First-principles data

At the PBEsol on HSE06 geometries level, a pair made of a substitutional germanium dopant and a hydrogen interstitial (Ge_Si–H_i) in diamond cubic Si (charge 0, spin 1/2, about C3v symmetry, nucleus: Si with 4 Si at 2.35 to 2.36 Å, 5.75 Å from the atom with the most spin, mean of 3 alike) (remark: this charge is never the stable one; probably depends on the cell's size; the isotropic part lacks core polarization) shows an isotropic ²⁹Si hyperfine coupling a of -12.1 MHz and an axial ²⁹Si hyperfine coupling b (A∥ = a + 2b) of -0.22 MHz.
According to r2SCAN on HSE06 geometries, a vanadium-for-silicon substitution in α-quartz SiO2 (P3221, trigonal) (charge 0, spin 1/2, about C2 symmetry, nucleus: Si with 4 O at 1.61 to 1.62 Å, 3.18 Å from the atom with the most spin, mean of 2 alike) (remark: the isotropic part lacks core polarization) has an isotropic ²⁹Si hyperfine coupling a of -3.13 MHz and an axial ²⁹Si hyperfine coupling b (A∥ = a + 2b) of -0.82 MHz.
At the PBEsol on HSE06 geometries level, an iron-for-silicon substitution (Fe_Si) in 4H-SiC (4H polytype, charge +1, spin 3/2, on the hexagonal site of Si, about C3v symmetry, nucleus: Si with 4 C at 1.87 to 1.91 Å, 3.09 Å from the atom with the most spin, mean of 6 alike) (remark: the ground state is unsure; not a gapped ground state in this method; the isotropic part lacks core polarization) shows an isotropic ²⁹Si hyperfine coupling a of -7.77 MHz and an axial ²⁹Si hyperfine coupling b (A∥ = a + 2b) of -1.01 MHz.
According to PBEsol on HSE06 geometries, a silicon-site vacancy (V_Si) in sinoite (Si2N2O) (charge -1, spin 1/2, about C1 symmetry, nucleus: Si with 2 O at 1.66 to 1.81 Å and 3 N at 1.81 to 2.01 Å, part of the defect, 3.55 Å from the atom with the most spin) (remark: this charge is never the stable one; the isotropic part lacks core polarization) has an isotropic ²⁹Si hyperfine coupling a of 2.43 MHz and an axial ²⁹Si hyperfine coupling b (A∥ = a + 2b) of -0.23 MHz.